Simulation summary

* (110) ordered Cs<sub>0.8</sub>K<sub>0.2</sub>Au surface (P4/mmm), 11.7 Å thick: HSE06 hybrid DFT calculated bandgap 1.04 eV
* Mg2C3 (C2/m), (010) surface, 9.3 Å film: N12 calculated bandgap 1.72 eV